Calculated properties

Formula, Case, Theory, Remark, "E_bind(F) referenced to F interstitial 4.7 Å deep in a-Si3N4, EF = (EV + EC)/2 of Al0.25Ga0.75N, positive for binding [eV]", "F passivation (binding) energy vs. interstitial F at 4.7 Å depth in amorphous Si3N4, EC − EF = 0 in Al0.25Ga0.75N, positive if bound [eV]"
an N dangling bond (backed by two Si and one Al) with added F near the interface of Si3N4 on the polar faces of Al0.25Ga0.75N, "1.1 Å into the amorphous Si3N4 from interface 1, the metal face, (0001), of Al0.25Ga0.75N against Si3N4", r2SCAN meta-GGA, "one site in one model; the site was built around H, so may be tight; a lower structure may be missing; the passivant doesn't stay bonded at the defect; the defect moves or rebonds away from this site; not checked against measurements", -1.06, -1.06